Simulation summary

Calculations on Ba2ZrTiO6 (space group P4/mmm, No. 123) (+2% biaxial strain in the (001) plane) with rigid-ion Morse (force field) yield a strain energy of 10.72 meV per atom and an avg. in-plane stress (+ = tension) of 5.980 GPa.
With r2SCAN+D4, we obtain for K5RbS6 (space group Amm2, No. 38) (-4.5% biaxial strain in the (100) plane) a strain energy of 14.73 meV per atom and an avg. in-plane stress (+ = tension) of -1.666 GPa.
Calculations on MgZnSiO4 (space group Imma) (+2.4% uniaxial strain along [010], other dimensions held) with DFT (PBEsol) yield a strain energy of 4.847 meV per atom and an applied uniaxial stress (σ > 0 for tension) of 7.054 GPa.
With DFT (PBEsol), we obtain for In2Ga5N7 (space group I-4m2) (+1.6% biaxial strain in the (001) plane, other dimensions held) a strain energy of 6.933 meV per atom and an avg. in-plane stress (+ = tension) of 5.543 GPa.
Calculations on NbW2Mo2 (space group Fmmm, No. 69) (+2% biaxial strain in the (100) plane, other dimensions held) with PET-MAD-S 1.6 (machine-learned potential) yield a strain energy of 17.45 meV per atom and an avg. in-plane stress (+ = tension) of 8.491 GPa.
With DFT (PBE), we obtain for wurtzite zinc sulfide (space group P63mc, No. 186) (-1% biaxial strain in the (0001) plane) a strain energy of 2.023 meV per atom and an avg. in-plane stress (+ = tension) of -1.478 GPa.
Calculations on CuGaPCl (space group R3m) (+3% uniaxial strain along [0001]) with DFT (PBEsol) yield a strain energy of 4.835 meV per atom and an applied uniaxial stress (σ > 0 for tension) of 2.687 GPa.
Calculations on W2MoCrN4 (space group P3m1, No. 156) (+1% biaxial strain in the (10-10) plane) with SevenNet-0 (machine-learned potential) yield a strain energy of 2.919 meV per atom and an avg. in-plane stress (+ = tension) of 4.973 GPa.
Calculations on Ag5InSnSb (space group Pmm2) (+3% biaxial strain in the (001) plane, other dimensions held) with DFT (PBEsol) (remark: doubtful) yield a strain energy of 12.04 meV per atom.
Calculations on Ru3Ir5 (space group Amm2, No. 38) (+2.4% biaxial strain in the (001) plane) with PET-OMat-S (machine-learned potential) yield a strain energy of 29.42 meV per atom and an avg. in-plane stress (+ = tension) of 13.30 GPa.
Calculations on ordered Hg0.25Zn0.75S (space group P3m1, No. 156) (+1% biaxial strain in the (10-10) plane) with Stillinger-Weber (force field) yield a strain energy of 1.504 meV per atom and an avg. in-plane stress (+ = tension) of 1.127 GPa.
With MACE-MPA-0 (machine-learned potential), we obtain for ordered Zr0.5Ti0.5N (space group P4/mmm, No. 123) (+1.5% biaxial strain in the (100) plane) a strain energy of 6.763 meV per atom and an avg. in-plane stress (+ = tension) of 6.442 GPa.
Calculations on ordered Sc0.8Al0.2N (space group R-3m, No. 166) (-1% uniaxial strain along [11-20]) with PET-OMat-S (machine-learned potential) yield a strain energy of 1.176 meV per atom and an applied uniaxial stress (σ > 0 for tension) of -3.510 GPa.
With PET-OMat-S (machine-learned potential), we obtain for C (space group Fd-3m) (+1.8% shear strain between [110] and [001]) a strain energy of 3.183 meV per atom and a τ_shear of 9.856 GPa.
Calculations on HfMoWTiO8 (space group Pmmm, No. 47) (-2% biaxial strain in the (100) plane) with PET-OMat-S (machine-learned potential) yield a strain energy of 9.281 meV per atom and an avg. in-plane stress (+ = tension) of -6.383 GPa.
Calculations on Cu2CdSnO4 (space group P-3m1, No. 164) (-0.5% biaxial strain in the (10-10) plane) with MACE-MPA-0 (machine-learned potential) yield a strain energy of 0.447 meV per atom and an avg. in-plane stress (+ = tension) of -0.959 GPa.
With SevenNet-0 (machine-learned potential), we obtain for FePtNi6 (space group P4/mmm, No. 123) (-1.5% uniaxial strain along [001]) a strain energy of 0.563 meV per atom and an applied uniaxial stress (σ > 0 for tension) of -0.987 GPa.
With SevenNet-l3i5+D3(BJ) (machine-learned potential), we obtain for ZrPtS4 (space group P2/m, No. 10) (-3% biaxial strain in the (100) plane) a strain energy of 15.32 meV per atom and an avg. in-plane stress (+ = tension) of -4.450 GPa.
Calculations on fluorite-type AuIn2 (+1% biaxial strain in the (001) plane) with MACE-MPA-0 (machine-learned potential) yield a strain energy of 1.096 meV per atom and an avg. in-plane stress (+ = tension) of 0.700 GPa.
With MACE-MPA-0+D3(BJ) (machine-learned potential), we obtain for nickel phosphorus trisulfide (space group C2/m, No. 12) (+1% uniaxial strain along [100]) a strain energy of 0.579 meV per atom and an applied uniaxial stress (σ > 0 for tension) of 1.013 GPa.
Calculations on SiGe (space group P-3m1) (+3% biaxial strain in the (0001) plane) with GFN1-xTB (tight binding) yield a strain energy of 19.92 meV per atom and an avg. in-plane stress (+ = tension) of 4.258 GPa.
Calculations on In2AlAs2Sb (space group Imm2, No. 44) (-1% uniaxial strain along [001]) with PBE+D3 yield a strain energy of 0.424 meV per atom and an applied uniaxial stress (σ > 0 for tension) of -0.454 GPa.
Calculations on Mg5ZnO6 (space group C2/m, No. 12) (-1% biaxial strain in the (001) plane) with rigid-ion Morse (force field) yield a strain energy of 2.091 meV per atom and an avg. in-plane stress (+ = tension) of -3.605 GPa.
Calculations on ordered In0.5Ga0.5N (space group P3m1, No. 156) (+1% uniaxial strain along [11-20]) with GFN1-xTB (tight binding) yield a strain energy of 0.481 meV per atom and an applied uniaxial stress (σ > 0 for tension) of 1.031 GPa.